- a-InGaZnO4 (cooling rate 270 K/ps), O atom (bonded to 1 In and 3 Zn; 3.04 Å from the defect) at an O vacancy (charge 0; the missing O was bonded to 1 In, 2 Ga and 1 Zn; nearest metals In at 1.2 Å, Ga at 1.7 Å, Ga at 2.3 Å, Zn at 2.6 Å and In at 3.6 Å): r2SCAN (remark: such values missed their lab check; a learned potential made the glass) ¹⁷O C_Q -2.18 MHz, EFG tensor asymmetry 0.81
- the reaction MoF6* + B* → MoF5* + BF* on Mo(110) precovered with 23.2 B per nm², 1.12 nm² cell: rev-vdW-DF2 (remark: this method missed its lab check on clean surfaces' barriers; a ligand has nearly left the adsorbed molecule; only an estimate, as no saddle converged; the top lies below the separated reactants or products) reverse activation energy relative to the separately adsorbed products 1.95 eV
- GaAs (gallium arsenide), rhenium atom occupying a gallium lattice site, neutral, defect concentration 1 × 10²⁰ cm⁻³: r²SCAN + T-matrix and Boltzmann transport (remark: this method missed its lab check) mean rate of pure mass-difference scattering of phonons by defects at 0.5 THz 0.034 ns⁻¹, mean rate of pure mass-difference scattering of phonons by defects at 1 THz 0.90 ns⁻¹, mean rate of pure mass-difference scattering of phonons by defects at 1.5 THz 17 ns⁻¹, mean rate of pure mass-difference scattering of phonons by defects at 2 THz 61 ns⁻¹, mean rate of pure mass-difference scattering of phonons by defects at 3 THz 23 ns⁻¹, mean rate of pure mass-difference scattering of phonons by defects at 4 THz 8.2 ns⁻¹
- CHOH(a) → HCO(a) + H(a) on the Al-terminated (110) face of Al3Ti: r²SCAN+rVV10//rev-vdW-DF2 (remark: the same calculation in rev-vdW-DF2 missed its lab check) activation energy (Ea) relative to the adsorbed reactant state 0.63 eV
- otherwise clean Si(001)-2×1, with one Sb atom in the nearest like top site that isn't bonded to the site, reaction H* + H* → H2(g) (recombinative desorption) at the two atoms of one dimer (Si-H and Si-H), 2.36 nm² cell: RPBE//r²SCAN+rVV10 (remark: not checked against measurements) E_rxn to fully separated products 1.72 eV, E_rxn, adsorbed final state, no desorption 1.75 eV, E_des (product) -0.03 eV
- bare (110)-oriented tungsten surface, ordered monolayer of the phosphonic acid C12H27O3P (R-PO(OH)2 → RPO3* + H2, R = dodecyl), surface density 4.04 molecules per nm², 2 in each cell: rev-vdW-DF2 (remark: not checked against measurements) per-molecule reaction energy ΔEr (from the uncoated surface and gaseous reactant, ΔEr < 0 favorable) -4.31 eV, reaction energy per unit area relative to the uncoated surface and gas-phase molecules (negative = favorable) -17.4 eV/nm², work function of the bare surface 5.07 eV
- bare Si(001)-2×1, band of the antisymmetric Si-C stretch of C bonded to four Si (mixed with the motion of the slab's own bonds; twist of SiH2 bonded to C and Si; one mode per cell) at the reacting site after the step Si2H6(g) → Si2H5* + H* (at the two atoms of one dimer (bare Si and bare C)), supercell cross-section 2.4 nm²: r²SCAN+rVV10 (remark: the product may have lower forms) ⟨d⟩ of the stretching bonds 1.950 Å, Cartesian harmonic force constant k coupling the two atoms along their bond 7.8 eV/Å²
- β-Si3N4(0001) with 6.0 OH and 6.0 NH per nm², carrying the product of Ru(dmbd)(CO)3 → Ru(dmbd)(CO)2* + CO, reaction Ru(dmbd)(CO)2* + H2 → Ru(dmbd)(CO)2(H2) (which leaves the surface), supercell area 1.50 nm², p_gas = 10 Pa: transition-state theory on r²SCAN+rVV10 (remark: not checked against measurements; the saddle may be that of another motion; the slab has a lower form) log10 of the net rate per site in s⁻¹ at 150 °C, for this reaction in the absence of competing ones -0.9, log10 of the net rate per site in s⁻¹ at 250 °C, for this reaction in the absence of competing ones 0.1, log10 of the net rate per site in s⁻¹ at 350 °C, for this reaction in the absence of competing ones 0.9, log10 of the net rate per site in s⁻¹ at 450 °C, for this reaction in the absence of competing ones 1.4
- α-cristobalite SiO2(101) surface with 4.9 single silanol groups per nm², surface O atom (bonded to Si, and to Hf of the adsorbate; 0.3 Å below the adsorbate-free surface's top heavy atom) beside the adsorbed product of the step O-Hf(NEtMe)3* + iPrOH → O-Hf(NEtMe)2(OiPr)* + HNEtMe (earlier: Hf(NEtMe)4 binds at O-H and loses NEtMe as HNEtMe), θ = 0.61 nm⁻²: r²SCAN ΔSCF on r²SCAN+rVV10 geometries (remark: its lab check passed, but had no case like this; the product may have lower forms) binding energy Eb of the oxygen 1s level with respect to the vacuum level of the surface without adsorbates (calibrated to one measured line) 536.37 eV, O 1s chemical shift referenced to the substrate's own O 1s line -1.60 eV, ΔBE_initial(O 1s) vs. substrate peak -0.93 eV, final-state (screening) contribution to the O 1s binding energy shift from the substrate line -0.67 eV
- Nd-doped antipolar orthorhombic Pbca HfO2 with 18.8% Nd on the cation sites and 4.69% charge-compensating O vacancies on the O sites, no applied stress, one SQS realization with cell contents Hf26Nd6O61: r²SCAN+rVV10 (remark: the antipolar phase is strongly distorted) V/N_cation 34.66 Å^3
- OH-terminated disordered RuO2 layer on Ru(0001) at 3.8 OH/nm², modelling native ruthenium oxide, reaction [C2H3O2]* + Ru(tmm)(CO)3 → [C2H3O2]Ru(tmm)(CO)2* + CO (Ru(tmm)(CO)3 = tricarbonyl(trimethylenemethane)ruthenium) at a full inhibitor layer of acetic acid (bound by AcOH + OH* → C2H3O2* + H2O; 3.8 per nm²), supercell area 1.57 nm², p_gas = 10 Pa: transition-state theory on rev-vdW-DF2//r²SCAN+rVV10 (remark: not checked against measurements; an unconfirmed saddle; its electronic state is in doubt; one patch of a glass that a learned potential made; with estimated vibrations) log10 k_fwd (k_fwd in s⁻¹, adsorbed reactant) at 250 °C -6.2
- Ru(0001) with one hcp-bound O atom per four top-layer Ru atoms (2×2 periodicity), surface Ru atom (bonded to O and 9 Ru, and to In of the adsorbate; 1.2 Å below the adsorbate-free surface's top heavy atom; one of 3 alike) beside intact adsorbed InMe3, θ = 0.99 nm⁻²: RPBE ΔSCF on r²SCAN+rVV10 geometries (remark: its lab check passed, but had no case like this; at best metastable, as a reacted form is lower) Ru 3d5/2 core-level binding energy relative to EF (calibrated against one experimental peak) 280.05 eV, Ru 3d5/2 chemical shift referenced to the substrate's own Ru 3d5/2 line 0.06 eV